First-principles data

Task: estimate the r2SCAN result for BaCaSi2 (Amm2).
Answer: mean atoms-in-molecules (AIM) basin volume for Ba 29.7 Å^3, mean atoms-in-molecules (AIM) basin volume for Ca 16.7 Å^3 and mean atoms-in-molecules (AIM) basin volume for Si 33.4 Å^3

Task: estimate the r²SCAN+rVV10 result for C14H19N2O2 (Cc).
Answer: mean atoms-in-molecules (AIM) basin volume for C 9.3 Å^3, mean atoms-in-molecules (AIM) basin volume for H 6.7 Å^3, mean atoms-in-molecules (AIM) basin volume for O 16.8 Å^3 and mean atoms-in-molecules (AIM) basin volume for N 11.3 Å^3

Q: What does r2SCAN give for AsPd5Tl (P4/mmm, No. 123)?
A: The mean atoms-in-molecules (AIM) basin volume for Pd is 16.7 Å^3, the mean atoms-in-molecules (AIM) basin volume for Tl is 17.6 Å^3 and the mean atoms-in-molecules (AIM) basin volume for As is 14.2 Å^3.

Task: estimate the r²SCAN+U result for CoCs2Cu3F12 (P1, No. 1).
Answer: mean atoms-in-molecules (AIM) basin volume for Cs 36.7 Å^3, mean atoms-in-molecules (AIM) basin volume for Cu 8.1 Å^3, mean atoms-in-molecules (AIM) basin volume for Co 7.2 Å^3 and mean atoms-in-molecules (AIM) basin volume for F 13.9 Å^3

Task: estimate the r2SCAN result for NbPt3Ti2 (Imma, No. 74).
Answer: mean atoms-in-molecules (AIM) basin volume for Ti 9.8 Å^3, mean atoms-in-molecules (AIM) basin volume for Nb 13.5 Å^3 and mean atoms-in-molecules (AIM) basin volume for Pt 20.2 Å^3

Task: estimate the r2SCAN result for Pd9PtBi2 (P4/mmm).
Answer: mean atoms-in-molecules (AIM) basin volume for Pd 15.9 Å^3, mean atoms-in-molecules (AIM) basin volume for Pt 17.7 Å^3 and mean atoms-in-molecules (AIM) basin volume for Bi 18.3 Å^3

Task: estimate the r2SCAN result for K3Na3Nb8O35P5 (R32, No. 155).
Answer: mean atoms-in-molecules (AIM) basin volume for K 18.7 Å^3, mean atoms-in-molecules (AIM) basin volume for Na 9.2 Å^3, mean atoms-in-molecules (AIM) basin volume for Nb 9.2 Å^3, mean atoms-in-molecules (AIM) basin volume for P 2.8 Å^3 and mean atoms-in-molecules (AIM) basin volume for O 15.4 Å^3

Q: What does r2SCAN give for Al5Pt2Sr (Immm, No. 71)?
A: The mean atoms-in-molecules (AIM) basin volume for Sr is 18.9 Å^3, the mean atoms-in-molecules (AIM) basin volume for Pt is 39.2 Å^3 and the mean atoms-in-molecules (AIM) basin volume for Al is 11.0 Å^3.

Q: What does r²SCAN+U give for CsNiTc2O8 (P-1)?
A: The mean atoms-in-molecules (AIM) basin volume for Cs is 35.6 Å^3, the mean atoms-in-molecules (AIM) basin volume for Ni is 8.6 Å^3, the mean atoms-in-molecules (AIM) basin volume for Tc is 11.8 Å^3 and the mean atoms-in-molecules (AIM) basin volume for O is 17.1 Å^3.

Task: estimate the r2SCAN result for Fe2Ni2Ga (R-3m).
Answer: mean atoms-in-molecules (AIM) basin volume for Fe 11.1 Å^3, mean atoms-in-molecules (AIM) basin volume for Ni 12.0 Å^3 and mean atoms-in-molecules (AIM) basin volume for Ga 12.1 Å^3

Task: estimate the r²SCAN+U result for Cu2FeO4 (Pm, No. 6).
Answer: mean atoms-in-molecules (AIM) basin volume for Cu 9.1 Å^3, mean atoms-in-molecules (AIM) basin volume for Fe 7.3 Å^3 and mean atoms-in-molecules (AIM) basin volume for O 11.5 Å^3

Task: estimate the r2SCAN result for Hf3TaC4 (Cmmm).
Answer: mean atoms-in-molecules (AIM) basin volume for Hf 10.9 Å^3, mean atoms-in-molecules (AIM) basin volume for Ta 11.2 Å^3 and mean atoms-in-molecules (AIM) basin volume for C 13.2 Å^3